adsorbate-free Si(001)-(2x1), band of the bend of CH bonded to three Si (2 modes per cell) at the reacting site after the step PH3(g) → PH2* + H* (at the two atoms of one dimer (bare Si and bare C)), computational cell 2.4 nm² in area; GGA-PBEsol (remark: the product may have lower forms); intensity-weighted mean harmonic frequency: 912 1/cm
NH$_2$-functionalized (101) face of α-cristobalite SiO$_2$ (4.9 groups/nm²), band of the symmetric N-H stretch of weakly hydrogen-bonded NH2 bonded to Si (one mode per cell) at the reacting site before the step N-H* + SiMe3(NMe2) → N-SiMe3* + HNMe2, computational cell 1.6 nm² in area; GGA-PBEsol (remark: such values missed their lab check in r2SCAN+rVV10; one of several forms of this termination); wave number (harmonic): 3281 1/cm